InGaF6 (space group R-3) by DFT-PBEsol => arithmetic mean of the Voigt and Reuss shear moduli 30.24 GPa, Hill-averaged Young's modulus 65.25 GPa, elastic modulus C11 56.95 GPa, elastic modulus C12 -13.99 GPa, elastic modulus C13 24.89 GPa
Ga2Te5 (space group Cmc21) by SevenNet-l3i5+D3(BJ) (machine-learned potential) => arithmetic mean of the Voigt and Reuss shear moduli 10.61 GPa, Hill-averaged Young's modulus 27.70 GPa, Poisson's ratio (Voigt–Reuss–Hill average) 0.305
MgMo4Ir5 (space group P4/mmm) by SevenNet-l3i5 (machine-learned potential) => arithmetic mean of the Voigt and Reuss shear moduli 98.38 GPa, Hill-averaged Young's modulus 260.1 GPa, elastic modulus C11 382.2 GPa, elastic modulus C12 127.6 GPa, elastic modulus C13 208.5 GPa, elastic modulus C33 337.9 GPa
Fe-Au-Zn compound FeAuZn (space group No. 129) by SevenNet-l3i5 (machine-learned potential) (remark: doubtful: it relaxed to a cell whose proportions differ from the given one's by over 8%) => arithmetic mean of the Voigt and Reuss shear moduli 19.49 GPa, Hill-averaged Young's modulus 55.54 GPa, elastic modulus C11 146.3 GPa, elastic modulus C12 123.0 GPa, elastic modulus C13 111.2 GPa, elastic modulus C33 131.8 GPa
InGa7P5As3 (space group Cm) by GFN1-xTB (tight binding) => arithmetic mean of the Voigt and Reuss shear moduli 34.76 GPa, Hill-averaged Young's modulus 88.71 GPa, Poisson's ratio (Voigt–Reuss–Hill average) 0.276, Vickers hardness HV from an empirical formula 5.248 GPa
gold tin antimonide AuSnSb (space group No. 198) by PET-OMat-S (machine-learned potential) => arithmetic mean of the Voigt and Reuss shear moduli 15.58 GPa, Hill-averaged Young's modulus 43.62 GPa, elastic modulus C11 95.62 GPa, elastic modulus C12 60.71 GPa, elastic modulus C44 14.45 GPa, Poisson's ratio (Voigt–Reuss–Hill average) 0.400
ordered Al0.5In0.5Se (space group No. 8) by rev-vdW-DF2 => arithmetic mean of the Voigt and Reuss shear moduli 15.58 GPa, Hill-averaged Young's modulus 39.14 GPa, ΔE_mix vs. R3m InSe and R3m AlSe -17.43 meV per atom, Poisson's ratio (Voigt–Reuss–Hill average) 0.256
Sc-Fe-Ga-Al compound ScFe4Ga4Al4 (space group No. 139) by DFT-r2SCAN (remark: doubtful) => arithmetic mean of the Voigt and Reuss shear moduli 79.31 GPa, Hill-averaged Young's modulus 190.4 GPa, elastic modulus C11 248.8 GPa, elastic modulus C12 45.29 GPa, elastic modulus C13 38.13 GPa, elastic modulus C33 215.3 GPa
HgZnSSe (space group No. 8) by Stillinger-Weber (force field) => arithmetic mean of the Voigt and Reuss shear moduli 25.68 GPa, Hill-averaged Young's modulus 68.65 GPa, Poisson's ratio (Voigt–Reuss–Hill average) 0.337, polycrystalline P-wave velocity 3.985 km/s, transverse sound velocity vt of the polycrystalline aggregate 1.978 km/s, θD from elastic constants 229.6 K
NbNiGe (space group I4/mmm) by PET-OMat-S (machine-learned potential) => arithmetic mean of the Voigt and Reuss shear moduli 86.26 GPa, Hill-averaged Young's modulus 222.8 GPa, elastic modulus C11 252.9 GPa, elastic modulus C12 139.2 GPa, elastic modulus C13 127.7 GPa, elastic modulus C33 314.3 GPa
Mo2CoRh3Cu2 (space group C222) by SevenNet-l3i5 (machine-learned potential) => arithmetic mean of the Voigt and Reuss shear moduli 47.60 GPa, Hill-averaged Young's modulus 132.4 GPa, highest phonon frequency at q = 0 for the cell used in the calculation 224.7 cm⁻¹, ΔE_mix vs. I4/mmm MoRh2Cu and I4/mmm MoCo2Cu 24.96 meV per atom, Poisson's ratio (Voigt–Reuss–Hill average) 0.391, polycrystalline P-wave velocity 5.019 km/s
ScSeCl (space group No. 59) by PET-MAD-S 1.6+D3(BJ) (machine-learned potential) => arithmetic mean of the Voigt and Reuss shear moduli 18.62 GPa, Hill-averaged Young's modulus 46.17 GPa, Poisson's ratio (Voigt–Reuss–Hill average) 0.240